| Formula | Method | Result |
|---|---|---|
| O-terminated diamond(111) with a Nb3Pt overlayer | r2SCAN meta-GGA | interface energy per unit area -4.03 J/m2 |
| Ag(001) on B-ended VB2(0001) (aluminium diboride structure) | r2SCAN+rVV10 | separation work 2.41 J/m2; interfacial work of adhesion (bounded above by 2γ of the metal) 2.41 J/m2; Young's contact angle 31 °; separation between the metal and substrate slabs 2.17 angstrom |
| BaSrTi2O6(110) [perovskite (100)] on KTaO3(100) | r2SCAN+rVV10 | ideal work of separation (W_sep) 1.18 J/m2; smallest cross-interface atomic separation 2.01 angstrom; interface dipole potential 2.55 eV |
| AgInSe2(103) on MgGeAs2(100) | r2SCAN+rVV10 | ideal work of separation (W_sep) 1.00 J/m2; smallest cross-interface atomic separation 2.41 angstrom; interface dipole potential 1.41 eV |